{"formula": "hcp Cu", "sg": "P63/mmc", "case": "neutral Cu interstitial, 36-atom cell, from the pure elements", "xc": "EAM (force field)", "ΔE_f [eV]": 3.41}